Computed values

Formula, Symmetry, Functional, Result
trigonal PdZr5Mo12O48, P-3, HSE06 hybrid DFT, calculated least direct gap 3.28 eV; calculated band gap with spin-orbit coupling 3.21 eV
triclinic EuZr6WO16, P1, HSE06 hybrid DFT, calculated least direct gap 0.51 eV